Calculated properties

compound  functional  remark  result
monoclinic HgCdO2(11-1)/triclinic Ca2V2O7(100) interface, coincidence cell 2  r²SCAN+rVV10  -  work of separation 0.790 J/m^2; shortest interfacial contact distance 2.29 Å; interfacial dipole 0.191 eV
cubic Ag(100)/cubic NaBr(100) interface  r²SCAN+rVV10  this method failed a lab check: work of separation  work of separation 0.416 J/m^2